Within r2SCAN, substitutional platinum on the zinc site in ZnSe (zinc monoselenide) is found to have a distance from the Pt atom to its nearest neighbour, Se (charge 0) of 2.47 Å, a displacement of the Pt atom from the lattice site (charge 0) of 0.29 Å, a distance from the Pt atom to its nearest neighbour, Se (charge -1) of 2.49 Å, a displacement of the Pt atom from the lattice site (charge -1) of 0.19 Å, a distance from the Pt atom to its nearest neighbour, Se (charge -2) of 2.40 Å and a displacement of the Pt atom from the lattice site (charge -2) of 1.18 Å. Within r2SCAN, Pt on Zn's site in MgZn3Se4 (space group P-43m) (an ordered alloy) is found to have a distance from the Pt atom to its nearest neighbour, Se (charge 0) of 2.49 Å, a displacement of the Pt atom from the lattice site (charge 0) of 0.27 Å, a distance from the Pt atom to its nearest neighbour, Se (charge -1) of 2.44 Å, a displacement of the Pt atom from the lattice site (charge -1) of 0.76 Å, a distance from the Pt atom to its nearest neighbour, Se (charge -2) of 2.43 Å and a displacement of the Pt atom from the lattice site (charge -2) of 1.06 Å.